Calculated properties

GLLB-SC run on InAlFe3Si3 in P-1 finished: calculated VBM–CBM gap = 0.26 eV
LDA run on CaBa4O5 in I4/m, using the Sr4CaO5 cell parameters finished: calculated VBM–CBM gap = 1.73 eV
GGA-PBEsol run on Na2O in Fd-3m, +2% equibiaxial strain in (111) finished: calculated VBM–CBM gap = 1.26 eV
HSE run on cubic Al3Pu, +3% equibiaxial strain in (001) finished: calculated VBM–CBM gap = 0.00 eV
WC run on V2Ti5 in R-3m finished: calculated VBM–CBM gap = 0.00 eV
rev-vdW-DF2 run on SnSr2I6 in R-3m, at 3 gigapascals finished: calculated VBM–CBM gap = 1.95 eV
r²SCAN run on AlIn2Sb3 in Cmcm (remark: doubtful: it relaxed to a cell whose proportions differ from the given one's by over 8%) finished: calculated VBM–CBM gap = 0.00 eV
HSE12 run on SrBa3Ti4O12 in Amm2, on the lattice of SrPb3Ti4O12 finished: calculated VBM–CBM gap = 3.84 eV
LDA run on hexagonal-diamond Ge, +1.5% equibiaxial strain in (11-20) finished: calculated VBM–CBM gap = 0.00 eV
MS0 run on CoO in P4_2/mmc finished: calculated VBM–CBM gap = 0.00 eV
HSE run on AuCu2GaS4 in Fmm2 finished: calculated VBM–CBM gap = 0.00 eV
HISS run on InNb2Ti in P4_2/mmc finished: calculated VBM–CBM gap = 0.00 eV
HSE run on TaScSr2O6 in P4/mmm finished: calculated VBM–CBM gap = 2.63 eV
HSEsol run on BaLi2SiSTeSe2 in Cm finished: calculated VBM–CBM gap = 2.41 eV
r²SCAN run on PbRhIrSc3 in I4/mmm finished: calculated VBM–CBM gap = 0.00 eV
HSE run on CdGe2O2Cl2 in C2/m finished: calculated VBM–CBM gap = 3.29 eV